DFT results

Pd2SiS4 (P4/nmm) by HSE06 with spin-orbit coupling -> excess of the least direct gap over the band gap by HSE06 with spin-orbit coupling 0.20 eV, narrowing of HSE06's band gap by spin-orbit coupling -0.01 eV
ZnGa2Sb2Te (Imm2) by HSE06 with spin-orbit coupling -> excess of the least direct gap over the band gap by HSE06 with spin-orbit coupling 0.00 eV, narrowing of HSE06's band gap by spin-orbit coupling 0.24 eV
PdSiS3 (Pmma) by HSE06 with spin-orbit coupling -> excess of the least direct gap over the band gap by HSE06 with spin-orbit coupling 0.16 eV, narrowing of HSE06's band gap by spin-orbit coupling 0.00 eV
SrSb2 (P21/m) by HSE06 with spin-orbit coupling -> excess of the least direct gap over the band gap by HSE06 with spin-orbit coupling 0.00 eV, narrowing of HSE06's band gap by spin-orbit coupling -0.13 eV, band gap by HSE06 without spin-orbit coupling 0.00 eV
BiPa2S6 (P-3) by HSE06 with spin-orbit coupling -> excess of the least direct gap over the band gap by HSE06 with spin-orbit coupling 0.05 eV, narrowing of HSE06's band gap by spin-orbit coupling -0.15 eV
Cs2Ag2ZnAs2 (C2/m) by HSE06 with spin-orbit coupling -> excess of the least direct gap over the band gap by HSE06 with spin-orbit coupling 0.00 eV, narrowing of HSE06's band gap by spin-orbit coupling 0.00 eV
Cu3NbO4 (I-42m) by HSE06 with spin-orbit coupling -> excess of the least direct gap over the band gap by HSE06 with spin-orbit coupling 0.06 eV, narrowing of HSE06's band gap by spin-orbit coupling 0.02 eV
tetragonal LaBiOS2 by HSE06 with spin-orbit coupling -> excess of the least direct gap over the band gap by HSE06 with spin-orbit coupling 0.00 eV, narrowing of HSE06's band gap by spin-orbit coupling 0.57 eV
LiBa4GaSb4 (P21) by HSE06 with spin-orbit coupling -> excess of the least direct gap over the band gap by HSE06 with spin-orbit coupling 0.00 eV, narrowing of HSE06's band gap by spin-orbit coupling 0.17 eV
antiperovskite Ca3BiN by HSE06 with spin-orbit coupling -> excess of the least direct gap over the band gap by HSE06 with spin-orbit coupling 0.00 eV, narrowing of HSE06's band gap by spin-orbit coupling 0.42 eV
Pd3Al2S6 (Im-3m) by HSE06 with spin-orbit coupling -> excess of the least direct gap over the band gap by HSE06 with spin-orbit coupling 0.19 eV, narrowing of HSE06's band gap by spin-orbit coupling 0.01 eV
K5NaHg3PbSn2 (C2/m) by HSE06 with spin-orbit coupling -> excess of the least direct gap over the band gap by HSE06 with spin-orbit coupling 0.09 eV, narrowing of HSE06's band gap by spin-orbit coupling -0.51 eV, band gap by HSE06 without spin-orbit coupling 0.00 eV
SrCaSn (Pnma) by HSE06 with spin-orbit coupling -> excess of the least direct gap over the band gap by HSE06 with spin-orbit coupling 0.00 eV, narrowing of HSE06's band gap by spin-orbit coupling 0.04 eV
K4HgP2 (R-3m) by HSE06 with spin-orbit coupling -> excess of the least direct gap over the band gap by HSE06 with spin-orbit coupling 0.05 eV, narrowing of HSE06's band gap by spin-orbit coupling -0.01 eV
Mg6Bi3As (P-3m1) by HSE06 with spin-orbit coupling -> excess of the least direct gap over the band gap by HSE06 with spin-orbit coupling 0.02 eV, narrowing of HSE06's band gap by spin-orbit coupling 0.42 eV
ordered BaTa2Se1.5S2.5 (Pm) by HSE06 with spin-orbit coupling -> excess of the least direct gap over the band gap by HSE06 with spin-orbit coupling 0.22 eV, narrowing of HSE06's band gap by spin-orbit coupling 0.06 eV